First-principles data

Task: estimate the HSE06 hybrid DFT result for SrCoCuZn in R3m, no. 160.
Answer: DOS near E_F (about ±0.2 eV) 0.458 states/eV per atom, spin polarisation in the vicinity of the Fermi level -20.72 % and largest on-site spin moment 1.977 Bohr magnetons

Task: estimate the GGA-PBEsol result for YZn2Tl in Cmcm, no. 63.
Answer: DOS near E_F (about ±0.2 eV) 0.364 states/eV per atom

Task: estimate the GGA-PBEsol result for BiSbTe3 in C2/m.
Answer: DOS near E_F (about ±0.2 eV) 0.124 states/eV per atom

Q: What does HISS give for Zr2NiGeSi in C2/m, no. 12 (-2.4% (001) biaxial strain)?
A: The DOS near E_F (about ±0.2 eV) is 0.386 states/eV per atom.